When CuPd₃Sr₂ (space group R-3m) is calculated with r2SCAN meta-GGA, the imaginary dielectric function ε2 (interband only) at 3 eV is 9.8 and the imaginary dielectric function ε2 (interband only) at 5 eV is 6.2.